First-principles data

hexagonal NiSrO3, -1.5% uniaxial strain parallel to [1-100] by PET-OMat-S+D3(BJ) (machine-learned potential) → volume per atom 12 Å3/atom
HfSiO4 (space group F-43m) by r2SCAN meta-GGA → E_f -3.2 eV per atom; vs experiment: HfSiO4 (hafnon (zircon structure), I41/amd): formation enthalpy = -2050.6 kJ/mol (298 K, drop solution calorimetry)
orthorhombic barium zinc germanide (Ba3Zn2Ge2) (space group Immm) by PET-MAD-S 1.6 (machine-learned potential) → volume per atom 31 Å3/atom
monoclinic silver manganese telluride (AgMnTe2) (space group Cm) by HSE06 hybrid DFT → largest atomic spin magnetic moment 4.288 μ_B
cubic tin carbide (Sn2C) (space group Fm-3m) by WC → volume per atom 20 Å3/atom
trigonal calcium strontium niobium oxide (Ca3SrNb2O9) (space group P-3m1) by HSE06 hybrid DFT (remark: doubtful: it includes the strain energy of another functional's geometry) → E_f -2.9 eV per atom
tetragonal Sr-Au-Zn-Ga compound Sr2Au3ZnGa4 (space group P-4m2) by DFT-LDA → calculated band gap 0.0 eV
trigonal VSiC2 (space group P3m1), +1% uniaxial strain parallel to [11-20] by HSE06 hybrid DFT → calculated band gap 0.0 eV
Cs2GeCl5Br (space group I4mm), -1.5% uniaxial strain along [001] by r2SCAN meta-GGA (remark: doubtful) → m_h* (harmonic average over directions) 1.521 m₀
rhombohedral Ta-Co-Al compound Ta3Co3Al2 (space group R32) by N12 → E_f -0.2 eV per atom
monoclinic hafnium platinum telluride (HfPtTe4) (space group P2/m), in the TiPtTe4 lattice by r2SCAN+D3(BJ) → avg. NN distance r_NN 2.745 Å, mean Hf-site bond distance (CN = 6) 2.849 Å
tetragonal Co-Pd compound Co3Pd5 (space group P4/mmm) by MACE-MPA-0 (machine-learned potential) → volume per atom 14 Å3/atom